compound  space group  system  functional  remark  result
a-Al₂O₃ on ZnO(112̄0)  -  Al atom (bonded to 5 O at 1.80 to 1.86 Å; 4.7 Å into the amorphous Al2O3 from the interface) in a stack  r²SCAN ΔSCF on HSE06 geometries  atoms' shifts narrowly missed their lab check; one small model of the interface; the frozen core made Al's shifts 12% off in test molecules  Al 2p chemical shift from the average binding energy in the bulk-like region of the amorphous Al₂O₃ -0.36 eV
AlN  -  point defect P_Al, charge -2, atom: Al with 5 N at 1.93 to 2.07 Å, 4.6 Å from the defect  HSE06 ΔSCF on r²SCAN geometries  such values missed their lab check, which had only other elements  Al 2p core-electron binding energy shift (ΔCEBE) relative to the pristine lattice -0.97 eV
TiN(001)/amorphous Al₂O₃/TiN(001) with an excess of 5.2 O atoms nm⁻²  -  Al atom (bonded to 4 O at 1.75 to 1.92 Å; 2.8 Å from the defect's centre; 3.3 Å into the amorphous Al2O3 from the electrode's outer plane) at an O vacancy (1.9 Å into the amorphous Al2O3 from the electrode's outer plane) in a stack  PBEsol ΔSCF on r²SCAN geometries  atoms' shifts narrowly missed their lab check; one small model of the interface; the stack has a lower, rebuilt form; the shift's zero is unsure by a few tenths of an eV; the frozen core made Al's shifts 12% off in test molecules  EB(Al 2p) − ⟨EB⟩(Al 2p in defect-free amorphous Al₂O₃, 3–5.5 Å from the metal) 0.42 eV; frozen-orbital (initial-state) contribution to the Al 2p BE shift relative to the mean line of defect-free amorphous Al₂O₃ at 3–5.5 Å from the metal 0.47 eV; final-state contribution to the Al 2p core-level shift relative to the average line 3 to 5.5 Å from the metal in defect-free amorphous Al₂O₃ -0.05 eV
Al₂O₃-on-Al₀.₂₅Ga₀.₇₅N heterostructure with (0001) substrate orientation  -  Al atom (bonded to 5 O at 1.81 to 1.97 Å; 2.1 Å from the defect's centre; 1.8 Å into the amorphous Al2O3 from the interface at the Ga face (0001) of Al0.25Ga0.75N) at an O vacancy (charge 0; 0.8 Å into the amorphous Al2O3 from the interface at the Ga face (0001) of Al0.25Ga0.75N) in a stack  r²SCAN ΔSCF on HSE06 geometries  atoms' shifts narrowly missed their lab check; one small model of the interface; the glass has partly ordered; the frozen core made Al's shifts 12% off in test molecules  Al 2p binding energy shift with respect to the same atom without the defect 0.26 eV
alpha-Al₂O₃  R3̄c, #167  point defect P_O, charge +1, atom: Al with 5 O at 1.74 to 2.28 Å and 1 P at 2.20 Å, 2.2 Å from the defect  HSE06 ΔSCF on r²SCAN geometries  such values missed their lab check, which had only other elements  Al 2p core-electron binding energy shift (ΔCEBE) relative to the pristine lattice 0.17 eV
amorphous ZrO2 on amorphous Al2O3  -  Al atom (bonded to 4 O at 1.78 to 1.92 Å; 2.1 Å from the defect's centre; 0.1 Å into the amorphous Al2O3 from the interface) at an O vacancy (charge +2; 0.6 Å into the amorphous ZrO2 from the interface) in a stack  PBEsol ΔSCF on HSE06 geometries  atoms' shifts narrowly missed their lab check; one small model of the interface; includes a wider rearrangement of the stack; the frozen core made Al's shifts 12% off in test molecules  aluminum 2p binding energy minus its average over the interior of the amorphous Al₂O₃ lacking the defect 1.24 eV; Al 2p core-level shift in the initial-state approximation, relative to the average for atoms inside the amorphous Al₂O₃ in the absence of the defect 1.52 eV; Al 2p binding energy shift arising from final-state effects, relative to the average line inside the amorphous Al₂O₃ in the absence of the defect -0.28 eV
α-quartz SiO₂  -  nearest-neighbor As_Si–Al_Si pair, charge 0, atom: Al with 4 O at 1.71 to 1.81 Å, part of the defect  HSE06 ΔSCF on r²SCAN geometries  such values missed their lab check, which had only other elements  Al 2p core-level binding energy shift relative to substitutional Al on the Si site in charge state -1 1.31 eV
diamond-cubic Ge  Fd-3m  Al on Ge's site next to C on Ge's site, at the measured lattice, charge -1, atom: Al with 1 C at 2.06 Å and 3 Ge at 2.50 to 2.51 Å, part of the defect  r²SCAN ΔSCF  such values missed their lab check, which had only other elements; one k-point can split like atoms by about 0.3 eV  Al 2p core-level binding energy shift relative to substitutional Al on the Ge site in charge state -1 0.55 eV; initial-state Al 2p binding-energy shift with respect to the Al_Ge defect with charge -1 0.46 eV; final-state relaxation contribution to the Al 2p BE shift (reference: Al on the Ge sublattice at charge -1) 0.09 eV
Al₂O₃-on-GaN heterostructure with (0001) substrate orientation  -  Al atom (bonded to 4 O at 1.74 to 1.85 Å; 2.1 Å from the defect's centre; 4.1 Å into the amorphous Al2O3 from the interface at the Ga face (0001) of GaN) at an O vacancy (charge +2; 3.6 Å into the amorphous Al2O3 from the interface at the Ga face (0001) of GaN) in a stack  HSE06 ΔSCF  atoms' shifts narrowly missed their lab check; one small model of the interface; the glass has partly ordered; includes a wider rearrangement of the stack; the frozen core made Al's shifts 12% off in test molecules  Al 2p binding energy shift with respect to the same atom without the defect 1.30 eV